First-principles data

Q: What does derived from the RPA on the spins' coupling (on r²SCAN+U's orbitals) give for Fe4Ti2O9 [Cc]?
A: The energy gain of the best antiparallel spin arrangement over parallel alignment in the random phase approximation is 73 meV per magnetic atom.

Task: estimate the the RPA on formation and cohesion (on r²SCAN's orbitals) result for orthorhombic MnNiSi.
Answer: E_coh (RPA) 4.15 eV per atom